DFT results

Pt₂Si₃ [P6₃/mmc, no. 194], (101̄2) facet
functional: GGA-PBEsol
remark: perhaps lowered by a distortion
surface energy: 1.32 J/m2

CaY₂BeO₅ [Pna2₁, no. 33]
functional: r²SCAN
formation energy: -3.50 eV/atom